C (Fd-3m), Ni on C's site, net spin 3 μB at charge -1 and 2 μB at charge -2
functional: DD-r2SCAN
remark: the carrier changes its orbital on the way; from an extrapolated curve; such barriers missed their lab check, and real ones can be far lower
classical barrier for electron capture at charge state -1 (configuration-coordinate diagram): 0.37 eV

amorphous mixed oxide of indium, gallium and zinc in the atomic proportions 2:1:1, O atom (bonded to 3 In and 1 Zn; 2.79 Å from the defect) at interstitial H (charge -1; as a hydroxyl; nearest metals In at 2.4 Å, In at 2.6 Å, Zn at 2.6 Å, In at 2.6 Å and In at 3.3 Å)
functional: DFT (r2SCAN)
remark: not checked against measurements; a learned potential made the glass; it may ionize in a larger cell; metals trap two of the electrons, and in HSE06 such forms are almost never as stable as charge +1; without the cell's charged background, about 0.2 eV higher per unit of positive charge; with the core hole its sign may differ
initial-state ΔBE(O 1s) vs. the O mean in the defect-free film: -0.68 eV
initial-state chemical shift of the O 1s XPS binding energy from the same atom's defect-free value: -0.22 eV

alpha-quartz silicon dioxide (P3$_{2}$21, no. 154), complex formed by the H interstitial and the H interstitial, charge -1, spin 1/2, about C2 symmetry, nucleus: Si with 4 O at 1.58 to 1.63 Å, 2.71 Å from the atom with the most spin, mean of 2 alike
functional: hybrid DFT (HSE06)
remark: this charge is never the stable one; the isotropic part lacks core polarization
²⁹Si principal hyperfine coupling constant (smallest in magnitude): -1.25 MHz
median-magnitude eigenvalue of A(²⁹Si): -2.01 MHz
largest-magnitude principal value of the ²⁹Si hyperfine tensor: -2.89 MHz

bare, step-free CsCl-type RuSi(100) surface with Ru as the terminating layer, p(1×1) cell
functional: LAK + Boltzmann transport
remark: the same calculation in r2SCAN missed its lab check on pure metals
surface diffuseness 1 − p (0 = fully specular): 0.180
excess resistivity × film thickness per surface, thick-film limit: 5.83 μΩ cm nm
fraction of drift momentum lost in electron scattering, 1 - p, before relaxation (0 if specular): 0.089
fully diffuse value of one surface's contribution to (ρ − ρ$_{0}$)d in a thick film: 32.43 μΩ cm nm

isolated S⁰–Mn⁰ atom pair, lowest state identified, spin-unrestricted SCF
functional: scalar-relativistic r2SCAN
⟨S²⟩(R = 1.8 Å): 8.81

amorphous Al2O3 between W(110) electrodes, Al atom (bonded to 3 O at 1.82 to 1.95 Å and 4 W at 2.71 to 3.21 Å; 2.2 Å into the amorphous Al2O3 from the electrode's outer plane) in a stack
functional: PBEsol ΔSCF on r2SCAN geometries
remark: atoms' shifts narrowly missed their lab check; one small model of the interface; the stack has a lower, rebuilt form; the oxide's binding energies are probably too high
E$_{B}$(Al 2p) relative to E$_{F}$, calibrated to one measured peak: 73.74 eV

hafnium dioxide (HfO$_{2}$) (Pca2$_{1}$, no. 29), complex formed by N replacing O and an O-site vacancy, most stable geometry for each charge state
functional: DFT (r2SCAN)
remark: not checked against measurements
transition level ε(+/0) measured from the VBM: 3.24 eV
d(E$_{T}$ − E$_{V}$)/dp, +1/0 level: -5 meV/GPa
pressure coefficient of the depth of the (+1/0) charge transition level below the conduction band edge: 16 meV/GPa

beta-silicon nitride, Al replacing Si, charge 0, spin 1/2, about Cs symmetry, nucleus: Si with 4 N at 1.69 to 1.76 Å, 3.45 Å from the atom with the most spin, mean of 2 alike
functional: PBEsol on HSE06 geometries
remark: the isotropic part lacks core polarization
²⁹Si isotropic hyperfine coupling constant: 4.11 MHz
²⁹Si anisotropic HFCC A$_{aniso}$ (A∥ = A$_{iso}$ + 2A_aniso): -0.28 MHz

Mo(110) (clean surface), C atom (bonded to 2 H, C and Ru, and to 3 Mo of the surface) of intact adsorbed (2,4-dimethylpentadienyl)(ethylcyclopentadienyl)ruthenium, adsorbate coverage of 0.89 per nm²
functional: r2SCAN ΔSCF on r2SCAN+rVV10 geometries
remark: not checked against measurements; partly dissociated, with a bond stretched by over 18%
core-level C 1s binding-energy shift (relative to C bonded to 2 H, C and Ru in gaseous Ru(EtCp)(dmpd), after adding the adsorbate-free surface's work function): 0.54 eV
initial-state part of the C 1s shift (relative to C bonded to 2 H, C and Ru in gaseous Ru(EtCp)(dmpd), after adding the adsorbate-free surface's work function): 3.22 eV
final-state (screening) part of the C 1s shift (relative to C bonded to 2 H, C and Ru in gaseous Ru(EtCp)(dmpd), after adding the adsorbate-free surface's work function): -2.68 eV

dissociation of cyclo[CH$_{2}$CH$_{2}$CHCHCH]* into CpH* and H* on the Ru(10-15) surface
functional: harmonic transition-state theory on rev-vdW-DF2
remark: this method missed its lab check on barriers
log10 k$_{f}$(200 °C) in s⁻¹: 12.3
log10 k$_{f}$(300 °C) in s⁻¹: 12.3
log10 k$_{f}$(400 °C) in s⁻¹: 12.4
lg(k$_{rev}$/s⁻¹) at 300 °C, site-normalised, unit coverages: 7.1

a-InGaZnO$_{4}$, O atom (bonded to 2 In and 2 Zn; 3.58 Å from the defect) at interstitial H (charge +1; as a hydroxyl; nearest metals Ga at 2.3 Å, In at 2.7 Å, In at 2.8 Å, Ga at 2.8 Å and In at 3.0 Å)
functional: DFT (r2SCAN)
remark: such values missed their lab check; a learned potential made the glass
¹⁷O C_Q: 1.85 MHz
asymmetry parameter of the nuclear quadrupole interaction: 0.67

HfO$_{2}$ (polar orthorhombic Pca2₁) doped with Ba on 3.12% of the cation sublattice and charge-balanced by vacancies on 1.56% of O sites, (001) film with ε$_{xx}$ = ε$_{yy}$ = -1% in the film plane, one quasirandom Hf$_{31}$BaO$_{63}$ supercell, monodomain, index 1 for the long axis, index 3 for the polarization direction relative to fluorite
functional: r2SCAN+rVV10
remark: not checked against measurements
elastic constant C$_{11}$: 425 GPa
elastic constant C$_{22}$: 383 GPa
elastic constant C$_{33}$: 395 GPa
elastic constant C$_{23}$: 132 GPa
elastic constant C$_{13}$: 127 GPa
elastic constant C$_{12}$: 169 GPa

reaction Al(CH3CH(CH2)CH3)3* → Al(CH3CH(CH2)CH3)2* + CH3CH(CH2)CH3* on Al-terminated RuAl(100)
functional: r2SCAN+rVV10//rev-vdW-DF2
remark: this method puts whole depositions too far uphill
energy of reaction with all species adsorbed separately: 0.11 eV

zinc blende ZnO with Mg on 41.7% of the cation sites, stress-free, one quasi-random Zn28Mg20O48 cell
functional: DFT (PBEsol)
remark: not checked against measurements
a lattice parameter: 4.555 Å

θ-aluminium oxide (C2/m, no. 12), aluminum–oxygen divacancy, charge +1, spin 1, on the Al site with 4 O at a mean 1.77 Å and the O site with 3 Al at a mean 1.83 Å, about C1 symmetry, nucleus: Al with 6 O at 1.85 to 1.99 Å, 1.89 Å from the atom with the most spin, mean of 2 alike
functional: PBEsol on HSE06 geometries
remark: the isotropic part lacks core polarization
isotropic ²⁷Al HFCC: -11.7 MHz
axial part b of the aluminum-27 hyperfine interaction (A∥ = A$_{iso}$ + 2b): 0.50 MHz

an O vacancy near the interface of amorphous Al2O3 on amorphous SiO2, 0.5 Å into the amorphous SiO2 from interface 1, at a site bonded to 1 Al + 1 Si
functional: DFT (r2SCAN)
remark: one site in one model; the same calculation in HSE06 missed its lab check
thermodynamic charge-state transition energy (+2/0) measured from the valence band top of amorphous Al$_{2}$O$_{3}$: 1.17 eV